Calculated properties

Compound  Space group  System  observed  Method  Remark  Result
α-quartz silica  -  H<sub>i</sub> defect, net magnetization 0 μB (q = +1), 1 μB (q = 0)  -  HISS  one charge is never the lowest (negative U); one vibration describes it poorly; such barriers missed their lab check, and real ones can be far lower  classical capture barrier from the configuration-coordinate curves (hole capture at charge 0) 0.14 eV
ruthenium  P6<sub>3</sub>/mmc, hexagonal  (10-10)-oriented surface, unreconstructed, terrace termination with the short first interlayer spacing  Ru (hcp, P63/mmc): work function 5.14 eV (single crystal, (10-10) face)  r²SCAN+rVV10 on rescaled PBEsol geometries  not checked against measurements  work function 4.86 eV
bare a-InGaZnO<sub>4</sub>  -  surface Zn atom (bonded to 3 O; 1.2 Å below the adsorbate-free surface's top heavy atom) beside intact adsorbed SiMe3(NHSiMe3), surface coverage 0.86 nm⁻²  -  r²SCAN on r²SCAN+rVV10 geometries  one small patch, and a learned potential made the glass; a bond of the surface opens  Bader charge of Zn (ground state) 1.26 e; Bader charge of Zn (with the core hole, counting its charge) 1.84 e
a free-standing (100) film of 6 cation layers cut from non-polar orthorhombic (Pbcn) HfO2  -  indexed on a 4.9 × 5.7 × 5.2 Å cell, at -3% biaxial strain, bare  -  LDA on r²SCAN+rVV10 geometries  not checked against measurements  energy of the equally strained crystal that it was cut from relative to the bulk monoclinic (P21/c) phase without strain 191.4 meV per cation
bare molybdenum(110)  -  reaction [C4H10N]* + MoO2Cl2 → Cl* + [C4H10N]MoO2Cl* at a full inhibitor layer of butylamine (bound by BuNH2 → C4H10N* + ½ H2; 5.9 per nm²), less one molecule per cell,, supercell area 1.54 nm², p<sub>gas</sub> = 10 Pa  -  transition-state theory on rev-vdW-DF2//r²SCAN+rVV10  not checked against measurements; from a constrained structure, not a true saddle; the adsorbed precursor is ionized, so this holds only at about one per cell; the top may be a constrained point on the way into the layer; with estimated vibrations  log10 of the rate constant of the reaction from the adsorbed state in s⁻¹ (400 °C) 4.5
diamond cubic silicon  -  N<sub>Si</sub>-Au<sub>Si</sub> pair, charge 0, spin 1, about C3v symmetry, nucleus: Si with 4 Si at 2.35 to 2.36 Å, 7.7 Å from the atom with the most spin, mean of 6 alike  -  PBEsol on HSE06 geometries  the ground state is unsure  net spin on the atom (in its Voronoi cell) 0.018 electrons